Q: What does MACE-MPA-0 (machine-learned potential) give for BaIrGe (space group P4/nmm) (remark: without LO-TO splitting)?
A: The highest phonon wavenumber at q = 0 (without LO–TO splitting) is 187 cm-1.